Simulation summary

H interstitial near Si3N4 on both polar faces of GaN, in the amorphous Si3N4 layer adjoining the N face of GaN, (000-1), 4.7 Å away from interface 2, the +1 charge state binding to 1 N, the -1 state to 1 Si by TASK (remark: one site in one model; shallow levels aren't counted) => most stable defect charge state with the Fermi energy at the valence-band maximum of GaN 1 e, stable charge state at the CBM of GaN -1 e
interstitial O near the interface of HfO2 on GaN(0001), 0.5 Å into the GaN from interface 1, the Ga face, (0001), of GaN against HfO2, bonded to 4 Ga at charge +1, bonded to 1 Ga + 1 Hf + 1 N at charge 0 by TASK (remark: one site in one model; shallow levels aren't counted; includes a wider rearrangement of the stack; the defect moves or rebonds away from this site; its depth differs with its charge) => most stable defect charge state with the Fermi energy at the valence-band maximum of GaN 1 e, stable charge state at the CBM of GaN 0.00 e
O vacancy plus N close to the interface between Al2O3 and the (0001) face of GaN, a-Al2O3/GaN(000-1) N-face, interface 2, 1.1 Å into the a-Al2O3 by DFT (r2SCAN) (remark: one site in one model; shallow levels aren't counted) => most stable defect charge state with the Fermi energy at the valence-band maximum of GaN 0.00 e, stable charge state at the CBM of GaN -1 e
an N vacancy near the interface of Al2SiO5 on GaN(0001), 4.1 Å into the GaN from interface 1, the Ga face, (0001), of GaN against Al2SiO5, at a site bonded to 4 Ga by TASK (remark: one site in one model; shallow levels aren't counted) => most stable defect charge state with the Fermi energy at the valence-band maximum of GaN 1 e, stable charge state at the CBM of GaN -1 e
S on N's site with added H near the interface of SiO2 on the polar faces of GaN, depth 3.9 Å in the GaN, Ga-polar (0001) face against SiO2, interface 1 by DFT (r2SCAN) (remark: one site in one model; shallow levels aren't counted) => most stable defect charge state with the Fermi energy at the valence-band maximum of GaN 2 e, stable charge state at the CBM of GaN 0.00 e
Al vacancy near the interface of pseudomorphic Al0.5Ga0.5N on GaN(0001), Al0.5Ga0.5N side of interface 2, which is the N-polar (000-1) face of GaN, 6.0 Å in, 4 N nearest neighbours by DFT (r2SCAN) (remark: one site in one model; shallow levels aren't counted) => most stable defect charge state with the Fermi energy at the valence-band maximum of GaN 0.00 e, stable charge state at the CBM of GaN -3 e
Al vacancy near the interface of pseudomorphic Al0.25Ga0.75N on GaN(0001), Ga-polar (0001) GaN/Al0.25Ga0.75N interface 1, 4.2 Å into the Al0.25Ga0.75N, site with 4 N bonds by TASK (remark: one site in one model; shallow levels aren't counted; the defect moves or rebonds away from this site) => most stable defect charge state with the Fermi energy at the valence-band maximum of GaN 3 e, stable charge state at the CBM of GaN -3 e